First-principles data

## (0001)-oriented Au$_2$AgZn$_4$ surface (space group #166), 6.9 Å film
PBEsol results
density of states within about 0.2 eV of the Fermi energy: 0.331 states/eV per atom

## Sc3RuCoGa4 (space group P3), neutral Sc vacancy, 27-atom cell, from the pure elements
PBEsol results
E$_{form}$: 3.31 eV

## zircon-type YVO$_4$, $\mathrm{Rh_{Y}}$, 1 in 6
r2SCAN+rVV10 results
net spin magnetisation per cell: 4 Bohr magnetons
highest spin moment of any atom: 2.701 Bohr magnetons

## Y2SiSe (space group R-3m), (11-20) surface, 12.1 Å film
HSE06 results
WF: 3.78 eV

## BaFeS2O8 (space group P-3)
vdW-DF2 results
highest spin moment of any atom: 3.602 Bohr magnetons

## ZrTiSe$_4$ (space group #12), two-dimensional crystal, 2 layers
HSE06+D3(BJ) results
theoretical minimum direct band gap: 0.551 eV

## Mg$_{15}$Mn (space group #187), $\mathrm{Cd_{Mg}}$ (site 2 of 5), 1 in 30
HSE06 results
density of states within about 0.4 eV of the Fermi energy: 0.343 states/eV per atom
spin polarization around the Fermi energy: -5.87 %
net spin magnetisation per cell: 8.85 Bohr magnetons
highest spin moment of any atom: 4.662 Bohr magnetons

## Fe3Ir8, (100) film, about 8 Å thick ({510} on the underlying cubic axes), with Rh for the outermost Ir
r2SCAN results
density of states within about 0.2 eV of the Fermi energy: 0.899 states/eV per atom
spin polarization around the Fermi energy: 3.58 %
highest spin moment of any atom: 3.365 Bohr magnetons

## YGe2NbO6 (space group Amm2)
PBEsol results
average electron effective mass: 0.65 m_0

## Mn$_2$NiPd$_9$Ga$_2$ (space group #8), close pair
MACE-MPA-0 (machine-learned potential) results
pair interaction energy (negative = attractive): 0.214 eV

## UCu2P2O10 (space group C2/m), Se substituting for O (site 4 of 4), 1 in 20
PBEsol results
cell length a: 14.31 angstrom
b: 5.859 angstrom
lattice constant c: 5.041 angstrom
average distance from the impurity site to its closest neighbour: 2.145 angstrom
volume change per atom: 3.456 %

## Zr$_3$Co$_4$Ge$_2$Si$_2$ (space group #71), $\mathrm{Va_{Si}}^{0}$, 33-atom cell
r2SCAN+rVV10 results
density of states within about 0.4 eV of the Fermi energy: 0.681 states/eV per atom

## Ca2Cu3ZnGe4 (space group P-4m2), neutral Ca vacancy, 30-atom cell
BEEF-vdW results
density of states within about 0.4 eV of the Fermi energy: 0.366 states/eV per atom

## Zr3TiRh4 (space group P4/mmm)
r2SCAN+SOC results
density of states within about 0.2 eV of the Fermi energy: 1.026 states/eV per atom

## Ba$_2$Ir$_2$BGe$_2$ (space group #12)
HSE06 results
density of states within about 0.2 eV of the Fermi energy: 0.267 states/eV per atom

## BeMg$_2$Te$_2$Se (space group #8)
r2SCAN+D4 results
volume: 27.3 A^3/atom

## Sc$_5$Al$_3$N$_8$ (space group #99)
r2SCAN results
cell length a: 4.393 angstrom
lattice constant c: 8.592 angstrom

## (100)-oriented TiRhPtAu surface (space group #119), 5.9 Å film
r2SCAN results
average nearest-neighbor distance ⟨d$_{NN}$⟩: 2.564 angstrom
film thickness (nucleus to nucleus): 4.422 angstrom
shortest interatomic distance: 2.430 angstrom

## TaNbVWTe$_8$ (space group #8)
r2SCAN results
density of states within about 0.4 eV of the Fermi energy: 0.395 states/eV per atom
spin polarization around the Fermi energy: -6.05 %
highest spin moment of any atom: 1.612 Bohr magnetons

## NiSi (space group #59), $\mathrm{Au_{Si}}$, 1 in 16
HSE06 results
substitution energy E$_{sub}$: 1.40 eV

## FeCo$_2$Pt$_5$Ni$_2$ (space group #123)
r2SCAN results
density of states within about 0.2 eV of the Fermi energy: 0.833 states/eV per atom
spin polarization around the Fermi energy: -61.94 %
Voigt–Reuss–Hill shear modulus: 101.0 GPa
Hill-averaged Young's modulus: 264.4 GPa
single-crystal elastic constant C11: 414.4 GPa
single-crystal elastic constant C12: 118.0 GPa

## SrHOI (space group P63mc), (11-20) surface, 10.5 Å film
r2SCAN results
electron affinity: 1.59 eV

## (101)-oriented Sc$_3$Cu$_2$Al surface (space group #123), 12.3 Å film
vdW-DF3-opt2 results
remark: doubtful: it includes the strain energy of another functional's geometry
γ$_{surf}$: 1.77 J m-2

## Y$_3$AuZn$_2$ (space group #164), $\mathrm{Ni_{Au}}$, 1 in 6
PET-OMat-S (machine-learned potential) results
substitution energy E$_{sub}$: 0.99 eV

## CsClF$_2$ (space group #58)
r2SCAN results
remark: doubtful: it relaxed to a cell whose proportions differ from the given one's by over 8%
formation energy from the elements: -1.84 eV/atom

## NbSiSe (space group #129), two-dimensional crystal, 1 layer
HISS+SOC results
density of states within about 0.2 eV of the Fermi energy: 0.273 states/eV per atom

## CdZn$_5$Te$_6$ (space group #156), $\mathrm{Va_{Zn}}^{0}$ (site 5 of 5), 36-atom cell, from the pure elements
PBEsol results
remark: doubtful
E$_{form}$: 2.17 eV

## (11$\bar{2}$0)-oriented SrCu surface (space group #166), 8.5 Å film
PBEsol results
remark: doubtful
density of states within about 0.2 eV of the Fermi energy: 0.526 states/eV per atom

## YPtPdIn (space group F-43m), (110) surface, 7.1 Å film
r2SCAN results
average nearest-neighbor distance ⟨d$_{NN}$⟩: 2.808 angstrom
film thickness (nucleus to nucleus): 4.931 angstrom
shortest interatomic distance: 2.737 angstrom

## Pd4CuAl3 (space group P4/mmm)
AM05 results
density of states within about 0.4 eV of the Fermi energy: 0.329 states/eV per atom

## Fe2Te (space group P-3m1), sheet, 1 layer
HSE12s results
net magnetization: 2.00 μ_B/atom

## Zr$_2$Au$_2$AlGa (space group #115)
PBEsol results
average electron effective mass: 0.34 m_0